DFT results

We ran HSE06+D3 on a free-standing 2D crystal of Cu2ZrS3 (P21/m) (2-layer) (remark: doubtful: the cells may differ in a second way, such as a distortion that only some of them made, so their differences needn't come from the stated change) and found that its cleaving energy is 0.35 J m⁻².
When rutile VO2 (101) (P42/mnm) (7.2 Å slab) is calculated with r2SCAN, the surface energy per unit area is 1.05 J m⁻².